DFT results

CdZn4Se2Te3 (No. 160), ε_[1-100] = +2%, uniaxial by PET-OMat-S (machine-learned potential) -> energy relative to the unstrained cell 1.941 meV/atom, uniaxial stress, positive in tension 1.091 GPa
BeHgSn2As4 (No. 82) by r2SCAN meta-GGA -> lowest optical phonon at the zone centre (negative if imaginary) 47.15 cm⁻¹
AgMg5 (P-62m) by HSE06 hybrid DFT -> volume 21.0 Å³ per atom
CrAuTe4 (No. 10) by PET-OMat-S (machine-learned potential) (remark: not the ground state; without LO-TO splitting) -> highest zone-center phonon 228 cm⁻¹
Co5Al3 (No. 229) by r2SCAN meta-GGA -> volume 11.4 Å³ per atom
AgYAl (P63/mmc) by HSE06 hybrid DFT -> elastic constant C33 97.73 GPa, elastic constant C44 48.05 GPa, Poisson's ratio (Hill average) 0.229, longitudinal speed of sound in a polycrystal 4.985 km/s, transverse speed of sound in a polycrystal 2.956 km/s, elastic Debye temperature 348.7 K
Ti2SiGe (No. 38) by HSE06 hybrid DFT -> density of states within about 0.2 eV of the Fermi level 0.280 states/eV per atom, mean Fermi velocity 3.419 10⁵ m/s
Pt2PdGa (No. 69) by MACE-MPA-0 (machine-learned potential) (remark: without LO-TO splitting) -> highest zone-center phonon 225 cm⁻¹
SnGe4SiN8 (No. 160) by SCAN+rVV10 -> volume 10.1 Å³ per atom
GaAl3As2BiSb (No. 8) by DFT (PBEsol) -> volume 26.4 Å³ per atom
MoRu5Si4 (No. 123) by r2SCAN meta-GGA -> volume 12.8 Å³ per atom
Cs2PbCl2At2 (No. 139), under 3 GPa by BEEF-vdW -> calculated smallest direct gap 2.385 eV